| Formula | Symmetry | System | Method | Remark | Result |
|---|---|---|---|---|---|
| La3Ni2Si3 | Cmcm | (110) surface, 7.6 Å film | HSE06 | doubtful: it includes the strain energy of another functional's geometry | surface energy 1.28 J/m² |
| RaPo3 | P4/mbm | - | PET-MAD-S 1.6 (machine-learned potential) | - | lowest optical phonon at the zone centre (negative if imaginary) 15.80 cm⁻¹ |
| TlAuI6 | C2/m | - | r2SCAN+SOC | doubtful: it includes the strain energy of another functional's geometry | formation energy -0.36 eV per atom |
| MgCdZnSe3 | Imm2 | (010) surface, 8.3 Å film | HISS | - | ionization energy 6.76 eV |
| Ni2Ge3O8 | C2/m | - | PBEsol | doubtful | hole mass (harmonic mean over directions) 2.003 m_e |
| UCuBi2 | P4/nmm | (100) surface, 4.5 Å film | r2SCAN+SOC | not the ground state | density of states within about 0.2 eV of the Fermi level 0.390 states/eV per atom; largest spin moment on one atom 2.660 μB; largest orbital moment on one atom, in size 1.314 μB |
| YInSe3 | P2_1/m | (010) surface plane, 6.2-Å-thick slab | SevenNet-0 (machine-learned potential) | - | surface energy 0.45 J/m² |
| Ca2Pd6Ga | C2/m | Cu substituting for Pd (11-fold site), 1 in 24 | PBEsol | - | density of states within about 0.4 eV of the Fermi level 0.390 states/eV per atom |